Task: estimate the r²SCAN+rVV10 result for monoclinic KThSb2Se6 (P21/c, #14).
Answer: mean Bader charge (K) 0.82 e, mean Bader charge (Th) 2.23 e, mean Bader charge (Sb) 1.00 e and mean Bader charge (Se) -0.84 e

Task: estimate the DFT (r2SCAN) result for monoclinic Sr6(Te2O6)(TeO3)2Br4 (C2/m, #12).
Answer: mean Bader charge (Sr) 1.65 e, mean Bader charge (Te) 2.26 e, mean Bader charge (Br) -0.80 e and mean Bader charge (O) -1.31 e

Q: What does r²SCAN+rVV10 give for AgGeTe4 (P21/m)?
A: The mean Bader charge (Ag) is 0.18 e, the mean Bader charge (Ge) is 0.39 e and the mean Bader charge (Te) is -0.14 e.

Q: What does r²SCAN+rVV10 give for orthorhombic PBr3 (phosphorus(III) bromide) (Pnma, #62)?
A: The mean Bader charge (P) is 0.93 e and the mean Bader charge (Br) is -0.31 e.

Q: What does r²SCAN+rVV10 give for C10H6O4 (Fdd2)?
A: The mean Bader charge (C) is 0.38 e, the mean Bader charge (H) is 0.14 e and the mean Bader charge (O) is -1.16 e.

Task: estimate the r²SCAN+U result for tetragonal Sr2YMn3O8 (P4/mmm, #123).
Answer: mean Bader charge (Sr) 1.62 e, mean Bader charge (Y) 2.24 e, mean Bader charge (Mn) 1.74 e and mean Bader charge (O) -1.34 e

Q: What does r²SCAN+rVV10 give for triclinic C30H30Gd2N2O16 (P-1, #2)?
A: The mean Bader charge (N) is -1.31 e, the mean Bader charge (H) is 0.15 e, the mean Bader charge (Gd) is 2.28 e, the mean Bader charge (C) is 0.46 e and the mean Bader charge (O) is -1.27 e.

Task: estimate the DFT (r2SCAN) result for monoclinic Mg6IrZn5 (P2/m, #10).
Answer: mean Bader charge (Mg) 1.54 e, mean Bader charge (Ir) -3.01 e and mean Bader charge (Zn) -1.25 e

Task: estimate the DFT (r2SCAN) result for YPtSi (P-6m2).
Answer: mean Bader charge (Y) 1.86 e, mean Bader charge (Pt) -2.07 e and mean Bader charge (Si) 0.21 e

Q: What does DFT (r2SCAN) give for trigonal TiTaN (P3m1, #156)?
A: The mean Bader charge (Ti) is 1.41 e, the mean Bader charge (Ta) is 0.43 e and the mean Bader charge (N) is -1.84 e.

Q: What does r²SCAN+U give for LaAlNpO6 (P-31c)?
A: The mean Bader charge (La) is 2.29 e, the mean Bader charge (Al) is 2.59 e, the mean Bader charge (Np) is 2.82 e and the mean Bader charge (O) is -1.28 e.

Q: What does r²SCAN+rVV10 give for orthorhombic Cs2KInBi2 (Ibam, #72)?
A: The mean Bader charge (Cs) is 0.69 e, the mean Bader charge (K) is 0.71 e, the mean Bader charge (In) is 0.29 e and the mean Bader charge (Bi) is -1.18 e.

Q: What does DFT (r2SCAN) give for orthorhombic FeSn2 (iron distannide) (Fddd, #70)?
A: The mean Bader charge (Fe) is 0.02 e and the mean Bader charge (Sn) is -0.01 e.

Task: estimate the DFT (r2SCAN) result for cubic CaScMgIn (F-43m, #216).
Answer: mean Bader charge (Ca) 1.25 e, mean Bader charge (Sc) 1.15 e, mean Bader charge (Mg) 0.00 e and mean Bader charge (In) -2.40 e

Task: estimate the DFT (r2SCAN) result for Na3Y(BO3)2 (P21/c).
Answer: mean Bader charge (Na) 0.88 e, mean Bader charge (Y) 2.26 e, mean Bader charge (B) 2.39 e and mean Bader charge (O) -1.62 e

Task: estimate the DFT (r2SCAN) result for monoclinic Na2Li2ZnTeO6 (C2, #5).
Answer: mean Bader charge (Na) 0.87 e, mean Bader charge (Li) 0.90 e, mean Bader charge (Zn) 1.34 e, mean Bader charge (Te) 3.36 e and mean Bader charge (O) -1.37 e

Task: estimate the DFT (r2SCAN) result for rhombohedral Nb2InC (niobium indium carbide) (R-3m, #166).
Answer: mean Bader charge (Nb) 1.23 e, mean Bader charge (In) -0.56 e and mean Bader charge (C) -1.89 e

Q: What does DFT (r2SCAN) give for monoclinic Ca8PtZn2 (C2/m, #12)?
A: The mean Bader charge (Ca) is 1.14 e, the mean Bader charge (Pt) is -3.51 e and the mean Bader charge (Zn) is -2.80 e.

Q: What does DFT (r2SCAN) give for tetragonal MgHfPd2Sb2 (I-42d, #122)?
A: The mean Bader charge (Mg) is 1.63 e, the mean Bader charge (Hf) is 1.75 e, the mean Bader charge (Pd) is -1.24 e and the mean Bader charge (Sb) is -0.45 e.

Q: What does r²SCAN+rVV10 give for Sr3GeS4 (Pmn21)?
A: The mean Bader charge (Sr) is 1.53 e, the mean Bader charge (Ge) is 0.82 e and the mean Bader charge (S) is -1.35 e.

Task: estimate the DFT (r2SCAN) result for monoclinic La6RuGa3 (P21/c, #14).
Answer: mean Bader charge (La) 1.06 e, mean Bader charge (Ru) -1.81 e and mean Bader charge (Ga) -1.52 e

Task: estimate the DFT (r2SCAN) result for cubic CoNi7 (Fm-3m, #225).
Answer: mean Bader charge (Co) 0.21 e and mean Bader charge (Ni) -0.03 e

Task: estimate the DFT (r2SCAN) result for tetragonal YMgSn (I4/mmm, #139).
Answer: mean Bader charge (Y) 1.54 e, mean Bader charge (Mg) 1.14 e and mean Bader charge (Sn) -2.65 e

Q: What does r²SCAN+rVV10 give for YAuS2 (P63/mmc)?
A: The mean Bader charge (Y) is 2.05 e, the mean Bader charge (Au) is 0.17 e and the mean Bader charge (S) is -1.11 e.